Relaxed structures from a DFT study of the reaction Ru(cyclo[CCHCHCHCH])* → Ru* + cyclo[CCHCHCHCH]* on Ru/Si-terminated CsCl-type RuSi(110) precovered with 14.4 Si per nm²

They can include metastable forms and reference structures, such as a clean host or a free molecule. Learned potentials proposed many of the starting structures, and made any amorphous part.

A slab (Ru32Si46), relaxed in rev-vdW-DF2 with the first 32 atoms held:
78
Lattice="10.1525 0 0 -3.3842 9.5719 0 0 0 27.5" pbc="T T F"
Ru 0.846 1.196 6
Si 3.384 1.196 6
Ru 5.922 1.196 6
Si 8.46 1.196 6
Si 0 3.59 6
Ru 2.538 3.59 6
Si 5.076 3.59 6
Ru 7.614 3.59 6
Ru -0.846 5.982 6
Si 1.692 5.982 6
Ru 4.23 5.982 6
Si 6.768 5.982 6
Si -1.692 8.375 6
Ru 0.846 8.375 6
Si 3.384 8.375 6
Ru 5.922 8.375 6
Si 0 0 8.072
Ru 2.538 0 8.072
Si 5.076 0 8.072
Ru 7.614 0 8.072
Ru -0.846 2.393 8.072
Si 1.692 2.393 8.072
Ru 4.23 2.393 8.072
Si 6.768 2.393 8.072
Si -1.692 4.786 8.072
Ru 0.846 4.786 8.072
Si 3.384 4.786 8.072
Ru 5.922 4.786 8.072
Ru -2.538 7.179 8.072
Si 0 7.179 8.072
Ru 2.538 7.179 8.072
Si 5.076 7.179 8.072
Ru 0.842 1.193 10.135
Si 3.377 1.213 10.136
Si 8.448 1.16 10.146
Si 5.071 3.608 10.147
Ru 7.61 3.59 10.12
Ru -0.836 5.964 10.137
Ru 4.238 5.974 10.147
Si 6.782 6.005 10.145
Si -1.678 8.388 10.13
Ru 0.845 8.367 10.141
Si 3.393 8.355 10.136
Ru 5.903 8.38 10.149
Ru 5.913 1.193 10.151
Si -0.011 3.547 10.166
Ru 2.526 3.595 10.171
Si 1.686 5.956 10.163
Si 6.723 2.456 12.085
Si 1.663 9.566 12.127
Ru 2.533 0.067 12.203
Ru 9.171 2.268 12.193
Si 1.689 2.359 12.202
Si -1.668 4.756 12.177
Si 3.472 4.818 12.234
Ru 5.983 4.858 12.216
Si 0.034 7.122 12.206
Ru 2.485 7.137 12.211
Ru -2.478 7.244 12.157
Si -3.343 9.569 12.248
Ru 4.232 2.441 12.258
Ru 0.756 4.733 12.268
Si 5.087 7.143 12.265
Ru 4.173 9.463 12.256
Si 2.186 5.716 14.17
Si 3.853 0.766 14.253
Si 7.282 1.508 14.252
Si 5.736 3.384 14.336
Si -0.845 8.193 14.281
Si 2.592 8.813 14.303
Si 0.849 2.978 14.434
Si 7.322 5.108 14.405
Si 9.579 1.095 14.466
Si 3.362 3.238 14.526
Si -0.399 4.959 14.506
Si 5.009 8.533 14.514
Si 7.107 7.406 14.552
Si 0.542 6.777 15.75
